Computed values

formula	space group	case	theory	remark	E_surf [J/m²]
MgTiCuIn	P4mm	(110) surface, 6.4 Å film	hybrid DFT (HSE06)	doubtful: it includes the strain energy of another functional's geometry	1.16